Formula, Symmetry, System, Method, Remark, B0 [GPa], observed
TaSbO5, P4/n, -, SevenNet-0 (machine-learned potential), -, 58, -
Pb3Sn, Pm-3m, -, LAK, -, 33, -
Pb2SnSe3, P-3m1, -, DFT (PBEsol), -, 54, -
KLiZnTe2, I-4m2, -, SOGGA, -, 24, -
MgLaIr2Ge2, P-3m1, -, SevenNet-l3i5 (machine-learned potential), -, 104, -
AlZn2SbSO5, P1, -, MACE-MPA-0+D3(BJ) (machine-learned potential), -, 135, -
Al3Ga3B2P8, R3m, -, PET-MAD-S 1.6 (machine-learned potential), -, 94, -
Si3GeSn2, P3m1, -, DFT-LDA, -, 70, -
Al10TiW, P312, -, PET-OMat-S (machine-learned potential), -, 106, -
Si3CSn2, Imm2, -, HSE06 hybrid DFT, -, 90, -
GaAl3Pt4Ge4, P-43m, -, PET-OMat-S (machine-learned potential), -, 119, -
I4BrCl, P1, -, rVV10, -, 12, -
ScHfN2, R-3m, -, DFT (PBEsol), -, 245, -
Sr4TeSI2, P2/m, -, PET-OMat-S (machine-learned potential), -, 25, -
zinc-blende CdTe, F-43m, at 2 GPa, DFT (PBEsol), -, 51, "CdTe (cubic, F-43m) at ambient pressure: bulk modulus = 42.4 GPa (298 K)"
Au3Pd2In, P-6m2, -, PET-OMat-S (machine-learned potential), -, 120, -
Cu2PtTi, P4/mmm, -, DFT (PBEsol), -, 184, -
RhCu2Al3, Cmmm, -, MACE-MPA-0 (machine-learned potential), -, 151, -
Sn3CdCaO8, Cm, -, MACE-MPA-0+D3(BJ) (machine-learned potential), -, 116, -
InBiTe2, R-3m, -, r2SCAN meta-GGA, -, 33, -
PdBaGeSi2, I4mm, -, DFT (PBEsol), -, 85, -
Al2Rh4NbTi, Pmm2, -, DFT (PBEsol), -, 197, -
Be4Te3O, P-43m, -, DFT (PBEsol), -, 78, -
AuNb7, P4/mmm, -, HSE06 hybrid DFT, -, 190, -
Sc2La2Si2N, I4/mmm, -, PET-MAD-S 1.6 (machine-learned potential), -, 70, -
Cu6PtCo5, P-62m, -, DFT (PBEsol), -, 197, -
V2Zr4C3, P31m, -, SevenNet-l3i5 (machine-learned potential), doubtful: the cell is unstable against strain in DFT, 133, -
AlGa2Tl2Sb5, R3m, -, PET-OMAD-S (machine-learned potential), -, 43, -
BeCdZn2S4, R3m, -, MACE-MPA-0 (machine-learned potential), -, 67, -
SrCa2Se3, P-3m1, -, DFT (PBEsol), -, 50, -
GaAlLi2Se4, I-4, -, HSE06 hybrid DFT, -, 40, -
Au6As3Te2Se, Cm, -, r2SCAN meta-GGA, -, 27, -